Simulation summary

When a top Cd atom (originally bonded to 7 F) carrying 2 OCH3 (the surface has 2 F fewer) on CdF2 (111) (in-plane supercell area: 1.50 nm2) is calculated with r2SCAN+rVV10 (remark: a state may be metastable), the QTAIM charge of the Cd atom is 1.47 e, the total ligand charge from Bader analysis is -1.27 e, the displacement of the Cd atom toward the vacuum is 0.02 Å, the shortest cadmium–surface bond length is 2.33 Å and the number of surface bonds retained by the Cd atom is 5.
When a neutral Cd atom on Ga's site in clean GaSb(110) surface (1.58 nm² simulation cell) is calculated with r2SCAN+rVV10, the Bader charge of the Cd atom in the top atomic layer is 0.30 e, the Cd Bader charge, second atomic layer is 0.29 e, the net Bader charge on the Cd atom in the third atomic layer is 0.27 e, the QTAIM charge of the Cd atom in the fourth atomic layer is 0.28 e and the q_Bader(Cd), sixth atomic layer is 0.28 e.